## discandium carbide (Sc2C) (P-3m1, #164), substitutional Pt on the Sc site, on 1 of 18 sublattice sites
HSE06 results
density of states within about 0.4 eV of the Fermi energy: 0.392 states/eV per atom

## CrIr7 (Fm-3m, #225), substitutional Au on the Ir site (next to 12 Ir), on 1 of 28 sublattice sites
HSE06 results
density of states within about 0.4 eV of the Fermi energy: 0.577 states/eV per atom
spin polarization near E_F: 17.87 %
maximum spin magnetic moment on a single atom: 3.089 μ_B